Calculated properties

[r2SCAN+rVV10] Ge(100)-(2×1), with one H on each dimer atom, etch step (*Ge)GeF3 + HF(g) + H2O(g) → *GeH + GeF4(g) + H2O(g) (HF breaking the last Ge-Ge back bond, with H2O as the proton's relay; once the site has reacted with 2 HF), 1.28 nm² cell (remark: may include the relief of strain in an etched pit): length of the new Ge-H bond in the product = 1.54 Å